Simulation summary

We ran r2SCAN on interstitial H at the interface between SiO$_2$ and Si$_{0.5}$Ge$_{0.5}$(001) strained to the Si lattice (4.0 Å from interface 2 inside Si$_{0.5}$Ge$_{0.5}$, charge-dependent bonding: 2 Si at +1, 1 Si at -1) (remark: one site in one model; a metastable level in HSE06; its depth differs with its charge; the same calculation in HSE06 missed its lab check) and found that its trap energy E$_T$ − E$_V$ for the +1/0 transition, with respect to the Si$_{0.5}$Ge$_{0.5}$ valence band is 0.33 eV.
We ran TASK on a Si dangling bond (backed by one Ge, one O and one Si) with As in place of the Si near the interface of HfO2/SiO2 on Si0.5Ge0.5(001) strained to Si (0.6 Å from interface 1 into the Si$_{0.5}$Ge$_{0.5}$, whose upper (001) face abuts SiO$_2$) (remark: one site in one model; a metastable level in HSE06; the same calculation in HSE06 missed its lab check) and found that its trap energy E$_T$ − E$_V$ for the 0/-1 transition, with respect to the Si$_{0.5}$Ge$_{0.5}$ valence band is 0.46 eV and its trap energy E$_T$ − E$_V$ for the -1/-2 transition, with respect to the Si$_{0.5}$Ge$_{0.5}$ valence band is 0.66 eV.
We ran HSE06 on a Si vacancy near the interface of pseudomorphic Si0.5Ge0.5 on Si(001) (7.5 Å into the Si from interface 1, at a site bonded to 4 Si) (remark: one site in one model; one charge is only metastable; this method missed its lab check) and found that its trap energy E$_T$ − E$_V$ for the +2/+1 transition, with respect to the Si$_{0.5}$Ge$_{0.5}$ valence band is -0.41 eV, its trap depth below the Si$_{0.5}$Ge$_{0.5}$ conduction band edge, +2/+1 transition is 1.15 eV, its E$_t$ − E$_v$ (+2/+1), Si is 0.10 eV, its trap level depth E$_c$ − E$_t$ for the +2/+1 transition, relative to E$_c$ of silicon is 1.03 eV, its trap energy E$_T$ − E$_V$ for the +1/0 transition, with respect to the Si$_{0.5}$Ge$_{0.5}$ valence band is -0.36 eV and its trap depth below the Si$_{0.5}$Ge$_{0.5}$ conduction band edge, +1/0 transition is 1.09 eV.